compound	symmetry	theory	elastic constant C11 [GPa]	elastic constant C12 [GPa]	elastic constant C13 [GPa]	elastic constant C33 [GPa]	elastic constant C44 [GPa]
Fe4C3O	No. 166	MACE-MPA-0 (machine-learned potential)	229.3	163.2	119.3	300.3	-28.91